Calculated properties

Crystal & Space group & Functional & Wavenumber ν̃ of the most intense IR line [1/cm] & I$_{IR}$ of the strongest band [km/mol] & sum of IR intensities [km/mol] & Highest polar longitudinal optical phonon frequency [1/cm] \\
\hline
Ca$_{2}$(PO$_{4}$)Cl & Pbcm & r2SCAN meta-GGA & 1059 & 807 & 4588 & 1122 \\